* Nb3Cr (Fm-3m): WC mean density of states in a window of roughly ±0.4 eV centred on EF 1.244 states/eV per atom